First-principles data

| crystal | space group | functional | result |
|---|---|---|---|
| vanadium palladium phosphide VPd<sub>5</sub>P | P4/mmm | r²SCAN | mean Bader charge (V) 1.26 e; mean Bader charge (Pd) -0.26 e; mean Bader charge (P) 0.04 e |
| Sc2AlCrO6 | R3 | r2SCAN+U | mean Bader charge (Sc) 2.10 e; mean Bader charge (Al) 2.59 e; mean Bader charge (Cr) 1.86 e; mean Bader charge (O) -1.44 e |
| Ba-Cu compound Ba<sub>4</sub>Cu | Cmce | r2SCAN+rVV10 | mean Bader charge (Ba) 0.40 e; mean Bader charge (Cu) -1.60 e |
| Na4RuH6 | R-3c | r²SCAN | mean Bader charge (Na) 0.83 e; mean Bader charge (Ru) 0.07 e; mean Bader charge (H) -0.56 e |
| Sc4PS4 | I4/m | r²SCAN | mean Bader charge (Sc) 1.77 e; mean Bader charge (P) -1.51 e; mean Bader charge (S) -1.39 e |
| La-Ag-Sn compound LaAg<sub>6</sub>Sn<sub>6</sub> | Immm | r²SCAN | mean Bader charge (La) 1.40 e; mean Bader charge (Ag) -0.21 e; mean Bader charge (Sn) -0.02 e |
| zinc metasilicate ilmenite | - | r²SCAN | mean Bader charge (Zn) 1.39 e; mean Bader charge (Si) 3.32 e; mean Bader charge (O) -1.57 e |
| V-Mn-Fe compound V<sub>8</sub>Mn<sub>2</sub>Fe | C2/m | r²SCAN | mean Bader charge (V) 0.38 e; mean Bader charge (Mn) -0.90 e; mean Bader charge (Fe) -1.21 e |
| Sr-Zn-Ga compound Sr<sub>3</sub>Zn<sub>7</sub>Ga<sub>4</sub> | C2/m | r²SCAN | mean Bader charge (Sr) 1.32 e; mean Bader charge (Zn) -0.26 e; mean Bader charge (Ga) -0.53 e |
| sodium hafnium telluride NaHf<sub>2</sub>Te<sub>4</sub> | P2/m | r2SCAN+rVV10 | mean Bader charge (Na) 0.85 e; mean Bader charge (Hf) 1.76 e; mean Bader charge (Te) -1.09 e |
| potassium gallium uranium chloride KGaUCl<sub>6</sub> | P-31c | r2SCAN+U | mean Bader charge (K) 0.89 e; mean Bader charge (Ga) 0.77 e; mean Bader charge (U) 2.44 e; mean Bader charge (Cl) -0.68 e |
| zinc aluminum tin arsenide ZnAlSn<sub>2</sub>As<sub>4</sub> | I-42m | r2SCAN+rVV10 | mean Bader charge (Zn) 0.59 e; mean Bader charge (Al) 2.04 e; mean Bader charge (Sn) 0.75 e; mean Bader charge (As) -1.03 e |
| Rh-Zn compound RhZn<sub>5</sub> | Immm | r²SCAN | mean Bader charge (Rh) -0.71 e; mean Bader charge (Zn) 0.14 e |
| sodium nickel chromium selenide Na<sub>4</sub>NiCr<sub>3</sub>Se<sub>8</sub> | R-3m | r²SCAN | mean Bader charge (Na) 0.85 e; mean Bader charge (Ni) 0.68 e; mean Bader charge (Cr) 1.29 e; mean Bader charge (Se) -0.99 e |
| V-W-Al compound VW<sub>4</sub>Al | C2/m | r²SCAN | mean Bader charge (V) 0.83 e; mean Bader charge (W) -0.53 e; mean Bader charge (Al) 1.27 e |
| Pt-Au-Zn compound Pt<sub>6</sub>AuZn<sub>5</sub> | Immm | r²SCAN | mean Bader charge (Pt) -0.55 e; mean Bader charge (Au) -0.18 e; mean Bader charge (Zn) 0.70 e |
| sodium osmium nitride Na<sub>3</sub>OsN<sub>3</sub> | Cmcm | r²SCAN | mean Bader charge (Na) 0.86 e; mean Bader charge (Os) 1.24 e; mean Bader charge (N) -1.27 e |
| 3R-molybdenum sulfoselenide | R3m | r2SCAN+rVV10 | mean Bader charge (Mo) 1.19 e; mean Bader charge (Se) -0.49 e; mean Bader charge (S) -0.70 e |
| Zr-Ir-Cu compound Zr<sub>4</sub>IrCu | P4/mmm | r²SCAN | mean Bader charge (Zr) 0.85 e; mean Bader charge (Ir) -1.93 e; mean Bader charge (Cu) -1.21 e |
| platinum silver germanide Pt<sub>2</sub>AgGe<sub>4</sub> | C2/m | r²SCAN | mean Bader charge (Pt) -0.99 e; mean Bader charge (Ag) 0.05 e; mean Bader charge (Ge) 0.48 e |
| MgCu2Ga3 | Immm | r²SCAN | mean Bader charge (Mg) 1.60 e; mean Bader charge (Cu) -0.70 e; mean Bader charge (Ga) -0.07 e |
| LuBi<sub>2</sub>O<sub>4</sub>I | P4/mmm | r²SCAN | mean Bader charge (Lu) 2.27 e; mean Bader charge (Bi) 1.83 e; mean Bader charge (O) -1.32 e; mean Bader charge (I) -0.65 e |
| ZnC<sub>4</sub>O<sub>4</sub>·2H<sub>2</sub>O | C2/c | r²SCAN | mean Bader charge (Zn) 1.47 e; mean Bader charge (H) 0.64 e; mean Bader charge (C) 0.86 e; mean Bader charge (O) -1.24 e |
| Ti<sub>5</sub>C<sub>4</sub>O | R-3m | r²SCAN | mean Bader charge (Ti) 1.78 e; mean Bader charge (C) -1.87 e; mean Bader charge (O) -1.46 e |
| Sr<sub>6</sub>TeSe<sub>2</sub>S<sub>3</sub> | C2/m | r2SCAN+rVV10 | mean Bader charge (Sr) 1.51 e; mean Bader charge (Te) -1.44 e; mean Bader charge (Se) -1.50 e; mean Bader charge (S) -1.54 e |
| ordered MnTe<sub>0.5</sub>Se<sub>1.5</sub> | P-3m1 | r2SCAN+rVV10 | mean Bader charge (Mn) 1.07 e; mean Bader charge (Te) -0.26 e; mean Bader charge (Se) -0.63 e |
| Pr-Co-Ga compound Pr<sub>8</sub>CoGa<sub>3</sub> | P6<sub>3</sub>mc | r²SCAN | mean Bader charge (Pr) 0.94 e; mean Bader charge (Co) -1.98 e; mean Bader charge (Ga) -1.86 e |
| CuOs2F12 | P-1 | r2SCAN+U+rVV10 | mean Bader charge (Cu) 1.49 e; mean Bader charge (Os) 2.76 e; mean Bader charge (F) -0.58 e |
| Ca-Cu-Ga compound Ca<sub>2</sub>Cu<sub>7</sub>Ga | P-4m2 | r²SCAN | mean Bader charge (Ca) 1.41 e; mean Bader charge (Cu) -0.40 e; mean Bader charge (Ga) -0.03 e |
| radium yttrium gold selenide RaYAuSe<sub>3</sub> | Cmcm | r2SCAN+rVV10 | mean Bader charge (Ra) 1.49 e; mean Bader charge (Y) 1.97 e; mean Bader charge (Au) -0.23 e; mean Bader charge (Se) -1.08 e |
| Mg-Zr-Au compound MgZrAu | P6<sub>3</sub>/mmc | r²SCAN | mean Bader charge (Mg) 1.48 e; mean Bader charge (Zr) 1.49 e; mean Bader charge (Au) -2.97 e |
| C<sub>21</sub>H<sub>14</sub>ClFO<sub>2</sub> | P-1 | r2SCAN+rVV10 | mean Bader charge (C) 0.10 e; mean Bader charge (H) 0.08 e; mean Bader charge (O) -1.20 e; mean Bader charge (Cl) -0.24 e; mean Bader charge (F) -0.68 e |